{"compound": "cesium hexaiodostannate", "space_group": "Fm-3m, cubic", "system": "(111) surface plane, 20.0 Å thick film", "method": "GGA-PBEsol", "surface energy [J/m²]": 0.1}
{"compound": "AuAl", "space_group": "P21/m", "system": "(100) surface, 6.4 Å film", "method": "GGA-PBE", "surface energy [J/m²]": 1.0}
{"compound": "HfSi4C5", "space_group": "I-4, tetragonal", "system": "(100) surface plane, 14.1 Å thick film", "method": "MS2", "remark": "doubtful: it includes the strain energy of another functional's geometry", "surface energy [J/m²]": 3.7}
{"compound": "TiMoN", "space_group": "P3m1, trigonal", "system": "(11-20) surface plane, 7.5 Å thick film", "method": "r²SCAN", "remark": "doubtful: it includes the strain energy of another functional's geometry", "surface energy [J/m²]": 2.8}
{"compound": "LiSbSe2", "space_group": "P21/m, monoclinic", "system": "(010) surface plane, 11.5 Å thick film", "method": "GGA-PBE", "remark": "doubtful", "surface energy [J/m²]": 0.1}
{"compound": "Na2Te", "space_group": "Fm-3m", "system": "(111) surface, 8.2 Å film", "method": "r²SCAN", "remark": "doubtful: it includes the strain energy of another functional's geometry", "surface energy [J/m²]": 0.2}
{"compound": "Fe2PtPd", "space_group": "Pmmm, orthorhombic", "system": "(110) surface plane, 6.5 Å thick film", "method": "GGA-PBE", "remark": "doubtful: it includes the strain energy of another functional's geometry", "surface energy [J/m²]": 1.7}
{"compound": "TaMoC2", "space_group": "P-6m2", "system": "(11-20) surface, 7.4 Å film", "method": "GGA-PBEsol", "surface energy [J/m²]": 3.3}
{"compound": "YPdGe", "space_group": "F-43m", "system": "(110) surface, 9.1 Å film", "method": "GGA-PBEsol", "remark": "doubtful: it includes the strain energy of another functional's geometry", "surface energy [J/m²]": 1.1}
{"compound": "AlBN2", "space_group": "P3m1, trigonal", "system": "(11-20) surface plane, 8.6 Å thick film", "method": "DFT-LDA", "remark": "doubtful: it includes the strain energy of another functional's geometry", "surface energy [J/m²]": 1.3}
{"compound": "Pb2SeTe", "space_group": "Pmc21, orthorhombic", "system": "(010) surface plane, 15.0 Å thick film", "method": "GGA-PBEsol", "surface energy [J/m²]": 0.3}
{"compound": "CdMg3O4", "space_group": "Cm, monoclinic", "system": "(010) surface plane, 5.1 Å thick film", "method": "GGA-PBE", "surface energy [J/m²]": 1.1}
{"compound": "TaAl12", "space_group": "Im-3", "system": "(001) surface, 3.8 Å film", "method": "r²SCAN", "remark": "doubtful: it includes the strain energy of another functional's geometry", "surface energy [J/m²]": 1.3}
{"compound": "Mg2CdZnO4", "space_group": "P4mm", "system": "(110) surface, 6.6 Å film", "method": "GGA-PBEsol", "surface energy [J/m²]": 0.7}
{"compound": "BeGeAs2", "space_group": "R3m, rhombohedral", "system": "(11-20) surface plane, 7.6 Å thick film", "method": "PBE+rVV10L", "remark": "doubtful: it includes the strain energy of another functional's geometry", "surface energy [J/m²]": 0.9}
{"compound": "TiTaSi4", "space_group": "Amm2", "system": "(010) surface, 5.3 Å film", "method": "SevenNet-0 (machine-learned potential)", "surface energy [J/m²]": 1.7}
{"compound": "TaWMo2", "space_group": "Cmm2, orthorhombic", "system": "(010) surface plane, 4.6 Å thick film", "method": "EAM (force field)", "surface energy [J/m²]": 2.2}
{"compound": "zinc-blende GaAs", "space_group": "F-43m", "system": "(110) surface, 8.1 Å film", "method": "SevenNet-l3i5 (machine-learned potential)", "surface energy [J/m²]": 0.5, "measured": "surface energy 0.87 J/m² ((110) face, fracture energy, fracture experiments)"}
{"compound": "wurtzite GaSb", "space_group": "P63mc", "system": "(10-10) surface, 3.8 Å film", "method": "GGA-PBE", "surface energy [J/m²]": 0.3}
{"compound": "TiMoSi4", "space_group": "F222, orthorhombic", "system": "(110) surface plane, 8.0 Å thick film", "method": "DFT-LDA", "surface energy [J/m²]": 2.7}
{"compound": "Co4SiGe", "space_group": "P21/m, monoclinic", "system": "(010) surface plane, 7.4 Å thick film", "method": "SevenNet-l3i5 (machine-learned potential)", "surface energy [J/m²]": 1.9}
{"compound": "IrPtGeSi", "space_group": "Pmc21, orthorhombic", "system": "(010) surface plane, 6.1 Å thick film", "method": "r2SCAN+SOC", "remark": "doubtful: it includes the strain energy of another functional's geometry", "surface energy [J/m²]": 2.0}
{"compound": "RuNiAl2", "space_group": "P4/mmm, tetragonal", "system": "(110) surface plane, 10.5 Å thick film", "method": "GGA-PBE", "surface energy [J/m²]": 2.0}
{"compound": "vacancy-ordered double perovskite cesium hexaiodoplatinate", "system": "(111) surface plane, 6.5 Å thick film", "method": "CHGNet 0.3.0 (machine-learned potential)", "surface energy [J/m²]": 0.0}
{"compound": "Ge3C", "space_group": "P3m1, trigonal", "system": "(11-20) surface plane, 3.6 Å thick film", "method": "GGA-PBE", "remark": "doubtful: it includes the strain energy of another functional's geometry", "surface energy [J/m²]": 0.3}
{"compound": "VMoN2", "space_group": "P-3m1, trigonal", "system": "(10-10) surface plane, 9.6 Å thick film", "method": "r²SCAN", "surface energy [J/m²]": 2.2}
{"compound": "cubic zirconium mononitride", "system": "(110) surface plane, 9.7 Å thick film", "method": "AM05", "remark": "doubtful: it includes the strain energy of another functional's geometry", "surface energy [J/m²]": 2.9}
{"compound": "Mg2SO", "space_group": "P4/mmm", "system": "(110) surface, 14.6 Å film", "method": "MACE-MPA-0 (machine-learned potential)", "surface energy [J/m²]": -0.2}
{"compound": "Fe2CoNi", "space_group": "I-4m2, tetragonal", "system": "(100) surface plane, 7.0 Å thick film", "method": "GGA-PBE", "surface energy [J/m²]": 2.3}
{"compound": "β-germanium(IV) nitride", "space_group": "P63/m, hexagonal", "system": "(0001) surface plane, 4.6 Å thick film", "method": "DFT-LDA", "remark": "doubtful: it includes the strain energy of another functional's geometry", "surface energy [J/m²]": 2.4}
{"compound": "titanium monosilicide", "space_group": "Cmmm, orthorhombic", "system": "(100) surface plane, 12.7 Å thick film", "method": "PET-MAD-S 1.6 (machine-learned potential)", "surface energy [J/m²]": 1.7}
{"compound": "c-boron arsenide", "system": "(110) surface plane, 21.9 Å thick film", "method": "SCAN", "remark": "doubtful: it includes the strain energy of another functional's geometry", "surface energy [J/m²]": 1.7}